Computed values

orthorhombic silica (space group C2221) (under +3.6% shear between [100] and [010]) was studied in r²SCAN, where its strain energy E_s equals 1.053 meV/atom and its shear stress equals 0.682 GPa.

Within PET-MAD-S 1.6 (machine-learned potential), LiNbO3-type zinc metastannate (uniaxial [1-100] strain of +4.5%) is found to have a volume per atom of 11.4 Å³/atom.

monoclinic chromium diarsenide (space group C2/m) (uniaxial [001] strain of +1.5%) was studied in r²SCAN, where its a-axis lattice constant equals 8.863 Å, its b lattice parameter equals 3.186 Å, its lattice parameter c equals 7.509 Å, its crystal density equals 7.336 g/cm^3, its ⟨d_NN⟩ equals 2.459 Å and its smallest first-neighbour distance of chromium equals 2.448 Å.

La4Se3OAt4 (space group Cm) was studied in r²SCAN+D3(BJ), where its harmonic average of the effective mass of holes over crystal directions equals 1.044 m_e.

tetragonal TiNb2N (space group P4/nmm) (fixed HfNb2N cell) was studied in PET-OMat-S (machine-learned potential) (remark: without LO-TO splitting), where its highest Γ-point phonon frequency equals 608 1/cm.

Within PET-OMat-S (machine-learned potential), monoclinic Pb3S2BrCl (space group Cm) is found to have a formation energy per atom of -0.83 eV atom⁻¹.

BiNO2F6 (space group Cmmm) was studied in SevenNet-l3i5+D3(BJ) (machine-learned potential), where its volume per atom equals 15.4 Å³/atom.

Within GGA-PBEsol, Rb2PdAsP (space group P21/m) (-1.2% biaxial strain in the (001) plane) (remark: doubtful) is found to have an ε_s of 12.2.

tetragonal FePd3 (space group P4/mmm) was studied in r²SCAN-L, where its density of states within about 0.4 eV of the Fermi energy equals 1.024 states/eV per atom and its largest local magnetic moment (spin contribution) equals 3.376 μ_B. In the lab, FePd3 (Cu3Au type, Pm-3m) shows an ordered moment of 2.7 μB (for Fe).

Pb2GeSi5 (space group P3m1) was studied in PET-OMat-S (machine-learned potential), where its volume per atom equals 25.6 Å³/atom.

Within r²SCAN, Li2AlGaI8 (space group C2) is found to have an average electron effective mass of 1.15 m_e.

Within HSE, Ag2CdSiSe3Te (space group Cm) (+3% biaxial strain in the (100) plane) is found to have a distance from Ag to its farthest first-shell neighbor of 2.791 Å and a perpendicular strain ε_⊥ along the (100) normal of -2.406 %.